DFT results

IrCo3CuAl3 (P4mm) was studied in HSE06, where its calculated electronic band gap equals 0.00 eV. Sc6FeSe2 (P-62m) was studied in LDA (remark: doubtful: it includes the strain energy of another functional's geometry), where its heat of formation equals -0.84 eV atom⁻¹.